First-principles data

According to hybrid DFT (HSE06), a cobalt substitutional on iridium (Co_{Ir}) in V6IrNi (space group Pm-3, cubic) (1 in every 4 substituted) has a substitutional energy of 2.26 eV.
According to SG4, an antimony substitutional on silicon (SbSi) (next to 6 Si) in GeSi7 (space group R-3m, rhombohedral) (1 in every 28 substituted) has a substitutional energy of 0.36 eV.
At the DFT (r2SCAN) level, a lead substitutional on antimony (PbSb) in Y5Sb3 (space group P63/mcm, hexagonal) (1 in every 12 substituted) shows a substitutional energy of 0.98 eV.
At the hybrid DFT (HSE06) level, a manganese substitutional on cobalt (MnCo) in LaIrCoSi2 (space group I-4m2, tetragonal) (1 in every 5 substituted) (remark: doubtful: it includes the strain energy of another functional's geometry) shows a substitutional energy of 1.74 eV.
According to MACE-MPA-0 (machine-learned potential), a nickel substitutional on rhodium (NiRh) in Fe5RhPt2 (space group I4/mmm, tetragonal) (1 in every 4 substituted) has a substitutional energy of 0.05 eV.
According to DFT-LDA, Zn substituting for Ni in LaNi2Al5 (space group Immm) (1 in 8) (remark: doubtful: it includes the strain energy of another functional's geometry) has a substitutional energy of 1.31 eV.
At the r2SCAN+D3(BJ)+SOC level, a scandium substitutional on zirconium (ScZr) (next to 5 Rh and 3 Ru) in Zr3RuRh2 (space group P-3m1, trigonal) (1 in every 18 substituted) (remark: doubtful: it includes the strain energy of another functional's geometry) shows a substitutional energy of -0.58 eV.
At the hybrid DFT (HSE06) level, a rhenium substitutional on platinum (RePt) in PtTe (space group R-3m, rhombohedral) (1 in every 14 substituted) (remark: doubtful: it includes the strain energy of another functional's geometry) shows a substitutional energy of 2.52 eV.
At the MACE-MPA-0 (machine-learned potential) level, a cobalt substitutional on platinum (CoPt) in Ba6PtAs2 (space group P-1, triclinic) (1 in every 4 substituted) shows a substitutional energy of 3.12 eV.
According to DFT (PBEsol), a silicon substitutional on nitrogen (SiN) (site 2 of 2) in SrMg2N2 (space group P4mm, tetragonal) (1 in every 16 substituted) has a substitutional energy of 2.27 eV.
According to DFT (r2SCAN), an antimony substitutional on silicon (SbSi) in zirconium silicon sulfide (ZrSiS) (space group P4/nmm, tetragonal) (1 in every 8 substituted) has a substitutional energy of 1.30 eV.
According to MACE-MPA-0 (machine-learned potential), a zinc substitutional on platinum (ZnPt) (site 2 of 2) in orthorhombic Pt3Si (1 in every 24 substituted) has a substitutional energy of 0.13 eV.